Calculated properties

Compound  Symmetry  System  Functional  Remark  Result
Na₂Ca(O₂)₂  P2₁/c  -  HSE06 hybrid DFT  -  calculated energy band gap 4.35 eV
Sn7Nb12O44  P-1  (1-10) surface  r2SCAN meta-GGA  -  γ_surf 1.12 J/m²
La₃NTe₃(100) surface  Pnma  -  r2SCAN meta-GGA  -  E_vac − E_VBM 5.09 eV
Mg₂Cd₂OF₆  Fd3̄m  -  r2SCAN+rVV10  -  calculated energy band gap 3.21 eV
BeSi4O9  P-1  start: r²SCAN  G0W0@r2SCAN  -  minimum direct G0W0 band gap (r2SCAN starting point) 9.70 eV; smallest vertical gap minus band gap by single-shot GW on r2SCAN orbitals 0.17 eV
Sb₄Si₃O₁₂  I4̄3d  -  r2SCAN+rVV10  -  formation energy from the elements -2.21 eV per atom
WAs2  C2/m  (20-1) surface  r2SCAN meta-GGA  -  work function φ 5.09 eV
Cu6Ni2O7  Fm-3m  -  r2SCAN meta-GGA  -  maximum local magnetic moment 1.59 μ_B; magnetization 0.28 T; magnitude of the spin polarization at the Fermi level 57 %
Y₄In₂Se₇  P2₁/m  -  r2SCAN+rVV10  -  magnetization M 0.00 Bohr magnetons per atom
Ti₃Si₂  P6₃22  -  r2SCAN meta-GGA  -  compression modulus 145 GPa
Li7Ag32AuF40  P4  -  r2SCAN meta-GGA  the magnetic order is undecided  magnetization M 0.01 Bohr magnetons per atom
ZnIn₂SnSb₄  I4̄2m  -  r2SCAN+rVV10  -  mean atomic volume 32.9 Å³/atom